{"compound": "CuLi₅", "space_group": "P4/mmm", "system": "using the Ag₅Cu cell parameters", "method": "LAK", "density of electronic states g(E) within roughly 0.2 eV on either side of the Fermi level [states/eV per atom]": 0.385}
{"compound": "L12 Ni₃Mn", "space_group": "Pm-3m", "system": "under uniaxial strain of +2% in the [001] direction", "experiment": "unstrained Ni3Mn (Pm-3m): ordered moment 3.18 μB (for Mn, ordered alloy, average Mn moment)", "method": "DFT (r2SCAN)", "density of electronic states g(E) within roughly 0.2 eV on either side of the Fermi level [states/eV per atom]": 0.489, "average Fermi velocity [10⁵ m/s]": 4.648, "near-EF spin polarization [%]": -26.53, "largest single-site spin moment (m_max) [Bohr magnetons]": 3.627, "ΔE vs. the undeformed cell [meV atom⁻¹]": 2.346, "σ (uniaxial, tension positive) [GPa]": 3.394}
{"compound": "AuCa₃N", "space_group": "Pm-3m", "system": "under uniaxial strain of -1.2% in the [001] direction", "method": "MS-PBEl", "density of electronic states g(E) within roughly 0.2 eV on either side of the Fermi level [states/eV per atom]": 0.532, "ΔE vs. the undeformed cell [meV atom⁻¹]": 1.191, "σ (uniaxial, tension positive) [GPa]": -1.246}
{"compound": "CuZrGe₂", "space_group": "P4/nmm", "method": "LDA (VWN)", "density of electronic states g(E) within roughly 0.2 eV on either side of the Fermi level [states/eV per atom]": 0.413}